Calculated properties

DyCuSi in P63/mmc, (11-20) surface, 6.1 Å film
functional: PBEsol
calculated Eg: 0.0 eV

La3Co3Sb in P63/m, (0001) surface, 8.5 Å film
functional: HSE06
density of states within about 0.2 eV of the Fermi energy: 0.310 states/eV per atom
DOS spin polarization near EF: 8.16 %
largest atomic spin magnetic moment: 1.432 μ_B

Ga4Al4N7As in Cm
functional: PET-OMAD-S (machine-learned potential)
formation enthalpy: -0.8 eV atom⁻¹

FeCo2Pt in I-4m2
functional: PBEsol+DMFT
largest persistent d-electron local moment in the paramagnet: 2.399 μ_B
maximum equal-time d-shell moment: 2.704 μ_B

WSi7GeC7 in Cm, intermediate pair
functional: HSE06
remark: doubtful: it includes the strain energy of another functional's geometry
pair binding energy (negative = bound): -1.242 eV

Ir3Co4 in R3m, (11-20) surface, 6.6 Å film
functional: MACE-MPA-0 (machine-learned potential)
surface energy γ: 2.5 J m-2

RuCo2Ag (11-20) in P3m1, 5.3 Å thin film
functional: r2SCAN+rVV10
density of states within about 0.2 eV of the Fermi energy: 0.830 states/eV per atom
DOS spin polarization near EF: -41.13 %
largest atomic spin magnetic moment: 2.145 μ_B

CuAl2-type iron digermanide, lead substituting for germanium, 1-in-16 replacement
functional: PBEsol
density of states within about 0.4 eV of the Fermi energy: 0.573 states/eV per atom
DOS spin polarization near EF: -29.40 %
cell spin magnetic moment: 8.838 μ_B
largest atomic spin magnetic moment: 1.264 μ_B

La3Pt3P2 (010) in Cmcm, 11.0 Å thin film
functional: HSE06
electron work function: 3.4 eV

Sn3SiGe4 in Amm2, neutral silicon-on-germanium antisite (site 2 of 3), 32 atoms per supercell, pure elements as reference
functional: SevenNet-0 (machine-learned potential)
E_form: 0.1 eV

MoWS2Se2 in P2/m
functional: PET-OMat-S+D3(BJ) (machine-learned potential)
formation enthalpy: -0.8 eV atom⁻¹

Cd2MgZn3O6 in Cm
functional: r²SCAN
electron effective mass m*: 0.19 m0